Computed values

With MS2, we obtain for the (110) surface of α-Fe (10.0 Å film) a density of states within about 0.2 eV of the Fermi level of 1.087 states/eV per atom, a spin polarisation near the Fermi level of 5.97 % and a largest spin moment on one atom of 2.721 μB.